r²SCAN gives LiO4VZn (R3) (gap: HSE06, wavelength: 589, thickness: 500) a calculated Kane energy parameter of the lowest vertical band-to-band transition of 0.04 eV.
r²SCAN predicts that Al3BC3 (P63/mmc) (gap: HSE06, wavelength: 589, thickness: 500) has a calculated Kane energy parameter of the lowest vertical band-to-band transition of 0.07 eV.
r2SCAN+rVV10 predicts that CsH3Sr (Pm-3m) (gap: HSE06, wavelength: 589, thickness: 500) has a calculated Kane energy parameter of the lowest vertical band-to-band transition of 2.18 eV.
r²SCAN gives HfN2S2Tb2 (Cmce) (gap: HSE06, wavelength: 589, thickness: 500) (remark: 4f levels left out) a calculated Kane energy parameter of the lowest vertical band-to-band transition of 0.14 eV.